Task: estimate the DD-PBE0 on HSE06 geometries result for a Sc–vacancy defect pair (Sc_Al–V_Al) in AlN (aluminum nitride) (charge -2, spin 1/2, about C1 symmetry, nucleus: Al with 4 N at 1.88 to 1.90 Å, 4.6 Å from the atom with the most spin).
Answer: quadrupole coupling eQVzz/h of ²⁷Al 2.16 MHz and net spin on the atom (in its Voronoi cell) 0.004 electrons

Q: What does PBEsol on HSE06 geometries give for a N–vacancy defect pair (N_O–V_Al) in theta-aluminium oxide (charge 0, spin 1, on the Al site with 4 O at a mean 1.77 Å and the O site with 3 Al at a mean 1.83 Å, about Cs symmetry, nucleus: Al with 6 O at 1.89 to 1.98 Å, part of the defect, 3.75 Å from the atom with the most spin)?
A: The quadrupole coupling eQVzz/h of ²⁷Al is 6.85 MHz and the net spin on the atom (in its Voronoi cell) is 0.000 electrons.